Simulation summary

## amorphous InGaZnO4 of low density (5.24 g/cm³), O atom (bonded to 2 In and 1 Ga; 2.99 Å from the defect) at an O vacancy holding one H (charge -1; as H on metal; the missing O was bonded to 2 In and 1 Ga; nearest metals Ga at 1.8 Å, In at 2.2 Å, In at 2.5 Å, Ga at 3.2 Å and In at 3.5 Å)
HSE06 on r2SCAN geometries results
remark: such values missed their lab check; a learned potential made the glass; metals trap two of the electrons, and in HSE06 such forms are almost never as stable as charge +1; includes a lasting rearrangement of the glass
nuclear quadrupole coupling constant C_Q of ¹⁷O: 5.54 MHz